Calculated properties

crystal	space group	case	theory	remark	result	experimental value
SnS (tin monosulfide)	P4/nmm, tetragonal	(001)-oriented surface, thickness t = 17.2 Å	HISS+SOC	-	electron affinity 3.3 eV	SnS (Pnma): electron affinity = 3.65 eV (single crystal, 300 K, XPS and IPES)
Nb₃MoN₄	P6̄m2, hexagonal	boron at the nitrogen position (next to 6 Nb), 1/16 substitution	r2SCAN+SOC	-	substitution energy 1.8 eV	-
NiO₂ (nickel dioxide)	P6₃mc, hexagonal	free-standing 2D crystal, 1-layer-thick film	PBEsol+DMFT	-	largest lasting moment of a d shell in the paramagnet 0.000 μB; largest instantaneous moment of a d shell 1.190 μB	-
Ba₂HgO₂Br₂	C2/m, monoclinic	sulfur at the bromine position, 1/8 substitution	r2SCAN+rVV10	-	theoretical widest gap near the Fermi level 2.507 eV; theoretical gap between filled and empty levels 0.884 eV	-
Sc₄O₅(001)	I4/m, tetragonal	thickness t = 8.6 Å	r²SCAN	-	mean distance to the nearest neighbour 2.106 Å; distance between the film's outermost nuclei 6.950 Å; shortest distance between two atoms 2.057 Å	-
RuCoCu₂Al₆(112̄0)	P3m1, trigonal	thickness t = 4.1 Å	HSE	doubtful: it includes the strain energy of another functional's geometry	surface energy 1.7 J/m2	-
CoGa4Al	I4/mcm	neutral Co vacancy, 24-atom cell	r²SCAN	-	mean outward shift of the defect site's first shell of neighbours -0.001 Å; largest shift of a host atom 0.101 Å	-
Y2PtPd3In2	P3m1	Ge substituting for In (next to 6 Pd), 1 in 8	GGA-PBEsol	-	density of states within about 0.4 eV of the Fermi level 0.538 states/eV per atom	-
SrCuNiP2	I-4m2	(100) surface, 6.0 Å film	HSEsol	-	work function 3.6 eV	-
Nb₃S₄	P6₃/m, hexagonal	lanthanum at the niobium position, 1/12 substitution	HSE	-	density of states within about 0.4 eV of the Fermi level 0.198 states/eV per atom	-
Ti₃Ru₂Pt(110)	P4/mmm, tetragonal	thickness t = 6.6 Å	HSE	doubtful: it includes the strain energy of another functional's geometry	surface energy 2.1 J/m2	-
La₂Pt₃AgGe₄	C222, orthorhombic	antimony at the germanium position (site 3 of 3), 1/12 substitution	HSE	-	substitution energy -0.4 eV	-
Co₂PtNi₂(101̄1)	R3̄m, rhombohedral	thickness t = 8.9 Å	GGA-PBEsol	-	magnetic moment 1.1 μB/atom	-
SrPdSb	I4₁md, tetragonal	sodium at the strontium position, 1/10 substitution	r²SCAN	-	lattice constant a 4.543 Å; lattice constant c 15.70 Å; mean distance from the doped site to its 12 nearest neighbours 3.457 Å; change in volume per atom -0.503 %	-
CaCo₂SiGe	I4mm, tetragonal	indium at the germanium position, 20% In doping	r²SCAN	-	lattice constant a 3.927 Å; lattice constant c 10.20 Å; mean distance from the doped site to its 4 nearest neighbours 2.494 Å; change in volume per atom 2.591 %	-
Ti₂Ir₂In	P4/mbm, tetragonal	-	HSE	-	density of states within about 0.4 eV of the Fermi level 0.495 states/eV per atom	-